DFT results

With r²SCAN, we obtain for rhombohedral AgCu8Se6 (R-3) a NN Cu–Se separation of 2.39 Å and a NN Ag–Se separation of 2.80 Å.
With r²SCAN+U, we obtain for trigonal manganese metavanadate (P-31m) an energy separation to the next valence band of the same spin of 0.00 eV.
Calculations on tetragonal Ho4RuBr5 (P42/nnm) with r²SCAN+rVV10 yield a ΔH_f of -1.62 eV atom⁻¹.
Calculations on hexagonal Mo3Te4Se2 (P-6m2) with r²SCAN+rVV10 yield an in-plane (ab) hole effective mass of 0.87 mₑ and a hole effective mass along c of 26 mₑ.